Simulation summary

VN(100) on a Mo$_2$N(100) substrate, coincidence cell 2
functional: r2SCAN+rVV10
separation work: 3.61 J/m²
minimum interfacial distance: 2.10 angstrom
contact potential difference Φ(film) − Φ(substrate): -0.304 eV

Ir(001) on HfGeO$_4$(001)
functional: r2SCAN+rVV10
remark: this method failed a lab check: a work of adhesion's change between two substrates
ideal work of separation (W$_{sep}$): 1.59 J/m²
work of adhesion W$_{ad}$ (at most 2γ_metal): 1.59 J/m²
angle of contact: 124 deg

B$_{13}$CN (#11)
functional: r2SCAN+rVV10
cell volume per atom: 7.3 Å³/atom

intermetallic YHfZr$_7$Al$_3$ (#65)
functional: r2SCAN
bulk elastic modulus: 93 GPa

TiAl(101) on baddeleyite-type ZrO$_2$(001)
functional: r2SCAN+rVV10
remark: this method failed a lab check: a work of adhesion's change between two substrates
ideal work of separation (W$_{sep}$): 2.05 J/m²
work of adhesion W$_{ad}$ (at most 2γ_metal): 2.05 J/m²
angle of contact: 89.9 deg

W$_6$RuC$_7$ (tungsten ruthenium carbide) (#187), species: Ni, start: crystal
functional: PBEsol
remark: the crystal is unstable
energy released upon reaction with solid Ni: 0.11 eV per Ni atom

P63/mmc Re(0001) on I4/mcm Mo5Ge3(110)
functional: r2SCAN+rVV10
separation work: 4.92 J/m²
minimum interfacial distance: 2.56 angstrom
contact potential difference Φ(film) − Φ(substrate): 0.386 eV

F-43m CdSe(110) on I-42d AgAlTe2(101), fit 2
functional: r2SCAN+rVV10
separation work: 0.406 J/m²
minimum interfacial distance: 2.39 angstrom
potential step due to the interface dipole: -0.0676 eV

SnSe$_2$(0001) on a MgSe$_2$(110) substrate, coincidence cell 2
functional: r2SCAN+rVV10
separation work: 0.279 J/m²
minimum interfacial distance: 2.87 angstrom
potential step due to the interface dipole: -0.0220 eV

Ba$_3$In$_2$O$_6$(001) on a Cu$_2$CdGeTe$_4$(001) substrate
functional: r2SCAN+rVV10
separation work: 0.688 J/m²
minimum interfacial distance: 1.90 angstrom
potential step due to the interface dipole: -1.36 eV

P42/mnm TaO2(100) on P-3m1 MgI2(01-11), fit 3
functional: r2SCAN+rVV10
remark: this method failed a lab check: work of separation
separation work: 0.725 J/m²

Zr$_3$Te (zirconium telluride) (#38)
functional: PBEsol
theoretical density: 7.14 g/cc
formation energy with respect to competing phases: 199 meV per atom
DOS at the Fermi level: 1.02 per eV per atom

PbHg$_3$CdZn$_4$Sn$_3$O$_{16}$ (#1)
functional: r2SCAN
net magnetic moment μ: 0.00 μ_B/atom

WSeS on ZrSe2
functional: r2SCAN+rVV10 with HSE06 band edges
remark: this method failed a lab check: barrier for holes
VBO (bottom layer − the top layer): -0.0654 eV

MgPd$_{11}$P$_2$ (magnesium palladium phosphide) (#123), partner: Cu(001), face: (0 0 1)
functional: r2SCAN
work of adhesion W$_{ad}$ on Cu(001) (r2SCAN): 3.27 J/m²
wetting ratio W$_{ad}$/2γ with Cu(001) (r²SCAN): 0.94

HfSi(001) on a cubic C(111) substrate, coincidence cell 4
functional: r2SCAN+rVV10
minimum interfacial distance: 1.97 angstrom